CoCuAl2 in P4/mmm, neutral antisite copper on the cobalt sublattice (Cu_Co), 32-atom host supercell, chemical potentials taken from the elemental phases by SevenNet-0 (machine-learned potential) → defect formation enthalpy ΔH_f 0.84 eV
HfCoSi in Imm2, neutral hafnium monovacancy (V_Hf), (110) biaxial strain ε = -0.75% (indexed on the ordered crystal's axes), 24 atoms per cell, elemental reference states by GGA-PBEsol (remark: doubtful) → defect formation enthalpy ΔH_f 1.65 eV